Simulation summary

compound  system  functional  remark  result
adsorbed Al(CH3) on NiAl(110) (mixed Al/Ni termination, CH precoverage 6.4 nm⁻²)  supercell area of 0.94 nm²  optB88-vdW//rev-vdW-DF2  the same calculation in rev-vdW-DF2 missed its lab check on clean surfaces; the layer has a lower arrangement that the search missed  formation energy (against Al(s), CH4(g) and H2(g)) -0.66 eV; change in adsorption energy from the clean surface (positive if weaker) -0.27 eV
intact N2 molecule in the interstitial space of amorphous In–Ga–Zn oxide (In/Ga/Zn = 5/1/6)  vs. gas-phase N2, Fermi level set to the CB edge, site by a void, relaxed structure for q = 0: N2 molecule, r(N–Zn) = 2.43 Å at one end, no N–metal bond at the other  HISS  a learned potential made the glass; not checked against measurements; without dispersion; one site in one model  formation energy (charge 0) 0.81 eV